{"compound": "W7Mo", "space_group": "Im-3m", "method": "DFT-r2SCAN", "shear modulus [GPa]": 154, "Young's modulus [GPa]": 397}
{"compound": "Cu₆ZnGe", "space_group": "P-6m2", "method": "r²SCAN+rVV10", "density [g/cm³]": 9.03, "energy above competing phases [meV/atom]": 2, "cohesive energy [eV/atom]": 3.85, "states at Fermi level [per eV per atom]": 0.29}
{"compound": "ordered InAs₀.₁₂₅P₀.₈₇₅", "space_group": "F-43m", "method": "DFT-HSE06", "volume [Å³/atom]": 26.0}
{"compound": "Li₂SnN₂", "space_group": "P-3m1", "method": "DFT-r2SCAN", "density [g/cm³]": 5.34, "energy above competing phases [meV/atom]": -65, "cohesive energy [eV/atom]": 3.57}